Calculated properties

compound; symmetry; case; functional; remark; result
NiClBr; -; free-standing 2D crystal; PBEsol; -; magnetic moment 0.67 μB/atom
SnSiS4; I-4; fixed SnGeS4 cell; PBEsol; doubtful; directional harmonic mean hole mass ⟨1/m_h*⟩⁻¹ 0.839 mₑ
AlBAs2; P3m1; -; rVV10; -; cell volume per atom 18.1 Å³ per atom
Cu2ZnO3; P4/nmm; -; rev-vdW-DF2; -; "calculated density 5.308 g/cm^3; mean NN distance 1.966 Å; a-axis lattice constant 3.879 Å; cell parameter along the c axis 10.00 Å; mean distance between the copper site and the 4 closest atoms 1.956 Å"
NiSnO3; R-3; -; r2SCAN; -; magnetic moment 0.00 μB/atom
SnPdAg2; P3m1; -; PBEsol; -; mean magnitude of the group velocity on the Fermi surface 6.932 10⁵ m/s
InSbSTe2; R3m; -; HSE06; -; calculated electronic band gap 0.51 eV
Ga16Fe7Hf6; I4/mmm; -; PBE; -; magnetic moment 0.05 μB/atom